Calculated properties

Calculations on Cs$_{2}$Cd$_{2}$PBi (space group P4mm) with HSE06 yield a calculated direct gap E$_{g}$,dir of 0.517 eV.

With HISS, we obtain for SiH2Br2 (space group C2/c) a calculated direct gap E$_{g}$,dir of 6.804 eV and a hole conductivity effective mass (directional harmonic mean) of 2.939 mₑ.